{"formula": "gaseous Ni(OH)(Me-amd)", "case": "name: (N,N'-dimethylacetamidinato)(hydroxo)nickel", "xc": "binary-encounter-Bethe (BEB) theory on G0W0 levels//ωB97X-D3(BJ)", "remark": "not checked against measurements", "rate coefficient for ionization by electron impact (Maxwell–Boltzmann distribution, k_BT_e = 2 eV) [m³/s]": 6.3e-16, "rate coefficient for ionization by electron impact (Maxwell–Boltzmann distribution, k_BT_e = 3 eV) [m³/s]": 4.4e-15, "rate coefficient for ionization by electron impact (Maxwell–Boltzmann distribution, k_BT_e = 5 eV) [m³/s]": 2.6e-14, "rate coefficient for ionization by electron impact (Maxwell–Boltzmann distribution, k_BT_e = 10 eV) [m³/s]": 1.3e-13}
{"formula": "gaseous SbCl3(NHMe2)", "case": "name: trichloro(dimethylamine)antimony", "xc": "binary-encounter-Bethe (BEB) theory on Hartree-Fock orbitals with an ωB97M-V threshold", "remark": "not checked against measurements", "rate coefficient for ionization by electron impact (Maxwell–Boltzmann distribution, k_BT_e = 2 eV) [m³/s]": 4.6e-16, "rate coefficient for ionization by electron impact (Maxwell–Boltzmann distribution, k_BT_e = 3 eV) [m³/s]": 4e-15, "rate coefficient for ionization by electron impact (Maxwell–Boltzmann distribution, k_BT_e = 5 eV) [m³/s]": 2.7e-14, "rate coefficient for ionization by electron impact (Maxwell–Boltzmann distribution, k_BT_e = 10 eV) [m³/s]": 1.5e-13}
{"formula": "gaseous BBrI", "case": "name: bromoiodoboron", "xc": "binary-encounter-Bethe (BEB) theory on G0W0 levels//ωB97X-D3(BJ)", "remark": "not checked against measurements", "rate coefficient for ionization by electron impact (Maxwell–Boltzmann distribution, k_BT_e = 2 eV) [m³/s]": 5.4e-16, "rate coefficient for ionization by electron impact (Maxwell–Boltzmann distribution, k_BT_e = 3 eV) [m³/s]": 3.9e-15, "rate coefficient for ionization by electron impact (Maxwell–Boltzmann distribution, k_BT_e = 5 eV) [m³/s]": 2.2e-14, "rate coefficient for ionization by electron impact (Maxwell–Boltzmann distribution, k_BT_e = 10 eV) [m³/s]": 1e-13}
{"formula": "gaseous GeHI2", "case": "name: diiodogermyl radical", "xc": "binary-encounter-Bethe (BEB) theory on G0W0 levels//ωB97X-D3(BJ)", "remark": "not checked against measurements", "rate coefficient for ionization by electron impact (Maxwell–Boltzmann distribution, k_BT_e = 2 eV) [m³/s]": 9.3e-16, "rate coefficient for ionization by electron impact (Maxwell–Boltzmann distribution, k_BT_e = 3 eV) [m³/s]": 6.4e-15, "rate coefficient for ionization by electron impact (Maxwell–Boltzmann distribution, k_BT_e = 5 eV) [m³/s]": 3.5e-14, "rate coefficient for ionization by electron impact (Maxwell–Boltzmann distribution, k_BT_e = 10 eV) [m³/s]": 1.4e-13}
{"formula": "gaseous SrH", "case": "name: strontium monohydride", "xc": "binary-encounter-Bethe (BEB) theory on G0W0 levels//ωB97X-D3(BJ)", "remark": "not checked against measurements", "rate coefficient for ionization by electron impact (Maxwell–Boltzmann distribution, k_BT_e = 2 eV) [m³/s]": 4.3e-15, "rate coefficient for ionization by electron impact (Maxwell–Boltzmann distribution, k_BT_e = 3 eV) [m³/s]": 1.5e-14, "rate coefficient for ionization by electron impact (Maxwell–Boltzmann distribution, k_BT_e = 5 eV) [m³/s]": 4.4e-14, "rate coefficient for ionization by electron impact (Maxwell–Boltzmann distribution, k_BT_e = 10 eV) [m³/s]": 1.1e-13}
{"formula": "gaseous NHMe", "case": "name: methylaminyl radical", "xc": "binary-encounter-Bethe (BEB) theory on G0W0 levels//ωB97X-D3(BJ)", "remark": "not checked against measurements", "rate coefficient for ionization by electron impact (Maxwell–Boltzmann distribution, k_BT_e = 2 eV) [m³/s]": 8.5e-17, "rate coefficient for ionization by electron impact (Maxwell–Boltzmann distribution, k_BT_e = 3 eV) [m³/s]": 8e-16, "rate coefficient for ionization by electron impact (Maxwell–Boltzmann distribution, k_BT_e = 5 eV) [m³/s]": 5.9e-15, "rate coefficient for ionization by electron impact (Maxwell–Boltzmann distribution, k_BT_e = 10 eV) [m³/s]": 3.4e-14}
{"formula": "gaseous SF5Br", "case": "name: bromopentafluorosulfur", "xc": "binary-encounter-Bethe (BEB) theory on G0W0 levels//ωB97X-D3(BJ)", "remark": "not checked against measurements", "rate coefficient for ionization by electron impact (Maxwell–Boltzmann distribution, k_BT_e = 2 eV) [m³/s]": 9.4e-17, "rate coefficient for ionization by electron impact (Maxwell–Boltzmann distribution, k_BT_e = 3 eV) [m³/s]": 1e-15, "rate coefficient for ionization by electron impact (Maxwell–Boltzmann distribution, k_BT_e = 5 eV) [m³/s]": 8.8e-15, "rate coefficient for ionization by electron impact (Maxwell–Boltzmann distribution, k_BT_e = 10 eV) [m³/s]": 5.8e-14}
{"formula": "gaseous TaOBr2", "case": "name: dibromooxotantalum", "xc": "binary-encounter-Bethe (BEB) theory on G0W0 levels//ωB97X-D3(BJ)", "remark": "not checked against measurements", "rate coefficient for ionization by electron impact (Maxwell–Boltzmann distribution, k_BT_e = 2 eV) [m³/s]": 3.8e-16, "rate coefficient for ionization by electron impact (Maxwell–Boltzmann distribution, k_BT_e = 3 eV) [m³/s]": 3.3e-15, "rate coefficient for ionization by electron impact (Maxwell–Boltzmann distribution, k_BT_e = 5 eV) [m³/s]": 2.2e-14, "rate coefficient for ionization by electron impact (Maxwell–Boltzmann distribution, k_BT_e = 10 eV) [m³/s]": 1.1e-13}
{"formula": "gaseous Mo(NtBu)Me", "case": "name: (tert-butylimido)(methyl)molybdenum", "xc": "binary-encounter-Bethe (BEB) theory on G0W0 levels//ωB97X-D3(BJ)", "remark": "not checked against measurements", "rate coefficient for ionization by electron impact (Maxwell–Boltzmann distribution, k_BT_e = 2 eV) [m³/s]": 1.2e-15, "rate coefficient for ionization by electron impact (Maxwell–Boltzmann distribution, k_BT_e = 3 eV) [m³/s]": 7.4e-15, "rate coefficient for ionization by electron impact (Maxwell–Boltzmann distribution, k_BT_e = 5 eV) [m³/s]": 4e-14, "rate coefficient for ionization by electron impact (Maxwell–Boltzmann distribution, k_BT_e = 10 eV) [m³/s]": 1.8e-13}
{"formula": "gaseous TaF(OH)", "case": "name: fluoro(hydroxo)tantalum", "xc": "binary-encounter-Bethe (BEB) theory on Hartree-Fock orbitals with an ωB97M-V threshold", "remark": "not checked against measurements; a ground state's spin is unsure", "rate coefficient for ionization by electron impact (Maxwell–Boltzmann distribution, k_BT_e = 2 eV) [m³/s]": 7.2e-16, "rate coefficient for ionization by electron impact (Maxwell–Boltzmann distribution, k_BT_e = 3 eV) [m³/s]": 3.7e-15, "rate coefficient for ionization by electron impact (Maxwell–Boltzmann distribution, k_BT_e = 5 eV) [m³/s]": 1.7e-14}
{"formula": "gaseous BCl3(NMe3)", "case": "name: trichloro(trimethylamine)boron", "xc": "binary-encounter-Bethe (BEB) theory on G0W0 levels//ωB97X-D3(BJ)", "remark": "not checked against measurements", "rate coefficient for ionization by electron impact (Maxwell–Boltzmann distribution, k_BT_e = 2 eV) [m³/s]": 4.8e-16, "rate coefficient for ionization by electron impact (Maxwell–Boltzmann distribution, k_BT_e = 3 eV) [m³/s]": 4.3e-15, "rate coefficient for ionization by electron impact (Maxwell–Boltzmann distribution, k_BT_e = 5 eV) [m³/s]": 3e-14, "rate coefficient for ionization by electron impact (Maxwell–Boltzmann distribution, k_BT_e = 10 eV) [m³/s]": 1.6e-13}
{"formula": "gaseous NbO2Cl", "case": "name: chlorodioxoniobium", "xc": "binary-encounter-Bethe (BEB) theory on G0W0 levels//ωB97X-D3(BJ)", "remark": "not checked against measurements", "rate coefficient for ionization by electron impact (Maxwell–Boltzmann distribution, k_BT_e = 2 eV) [m³/s]": 1.7e-16, "rate coefficient for ionization by electron impact (Maxwell–Boltzmann distribution, k_BT_e = 3 eV) [m³/s]": 1.7e-15, "rate coefficient for ionization by electron impact (Maxwell–Boltzmann distribution, k_BT_e = 5 eV) [m³/s]": 1.3e-14, "rate coefficient for ionization by electron impact (Maxwell–Boltzmann distribution, k_BT_e = 10 eV) [m³/s]": 7.1e-14}
{"formula": "gaseous Os(OH)", "case": "name: hydroxoosmium", "xc": "binary-encounter-Bethe (BEB) theory on G0W0 levels//ωB97X-D3(BJ)", "remark": "not checked against measurements", "rate coefficient for ionization by electron impact (Maxwell–Boltzmann distribution, k_BT_e = 2 eV) [m³/s]": 8.6e-16, "rate coefficient for ionization by electron impact (Maxwell–Boltzmann distribution, k_BT_e = 3 eV) [m³/s]": 4.8e-15, "rate coefficient for ionization by electron impact (Maxwell–Boltzmann distribution, k_BT_e = 5 eV) [m³/s]": 2.2e-14, "rate coefficient for ionization by electron impact (Maxwell–Boltzmann distribution, k_BT_e = 10 eV) [m³/s]": 8.6e-14}
{"formula": "gaseous PbH", "case": "name: lead monohydride", "xc": "binary-encounter-Bethe (BEB) theory on G0W0 levels//ωB97X-D3(BJ)", "remark": "not checked against measurements; too low, as an outer core shell is left out", "rate coefficient for ionization by electron impact (Maxwell–Boltzmann distribution, k_BT_e = 2 eV) [m³/s]": 1.2e-15, "rate coefficient for ionization by electron impact (Maxwell–Boltzmann distribution, k_BT_e = 3 eV) [m³/s]": 5.6e-15, "rate coefficient for ionization by electron impact (Maxwell–Boltzmann distribution, k_BT_e = 5 eV) [m³/s]": 2.2e-14, "rate coefficient for ionization by electron impact (Maxwell–Boltzmann distribution, k_BT_e = 10 eV) [m³/s]": 7e-14}
{"formula": "gaseous Co(O2CH)2", "case": "name: bis(formato)cobalt", "xc": "binary-encounter-Bethe (BEB) theory on G0W0 levels//ωB97X-D3(BJ)", "remark": "not checked against measurements", "rate coefficient for ionization by electron impact (Maxwell–Boltzmann distribution, k_BT_e = 2 eV) [m³/s]": 1.3e-16, "rate coefficient for ionization by electron impact (Maxwell–Boltzmann distribution, k_BT_e = 3 eV) [m³/s]": 1.4e-15, "rate coefficient for ionization by electron impact (Maxwell–Boltzmann distribution, k_BT_e = 5 eV) [m³/s]": 1.1e-14, "rate coefficient for ionization by electron impact (Maxwell–Boltzmann distribution, k_BT_e = 10 eV) [m³/s]": 6.9e-14}
{"formula": "gaseous Ir(PMe3)", "case": "name: (trimethylphosphine)iridium", "xc": "binary-encounter-Bethe (BEB) theory on G0W0 levels//ωB97X-D3(BJ)", "remark": "not checked against measurements", "rate coefficient for ionization by electron impact (Maxwell–Boltzmann distribution, k_BT_e = 2 eV) [m³/s]": 2.8e-15, "rate coefficient for ionization by electron impact (Maxwell–Boltzmann distribution, k_BT_e = 3 eV) [m³/s]": 1.3e-14, "rate coefficient for ionization by electron impact (Maxwell–Boltzmann distribution, k_BT_e = 5 eV) [m³/s]": 5.7e-14, "rate coefficient for ionization by electron impact (Maxwell–Boltzmann distribution, k_BT_e = 10 eV) [m³/s]": 2.2e-13}